Nd4Ge3S12 (R3c): calculated and measured properties

Density
- calculated, r2SCAN meta-GGA: 4.49 g/cm³
- lab: 4.59 g/cm³ (rhombohedral R3c, X-ray density)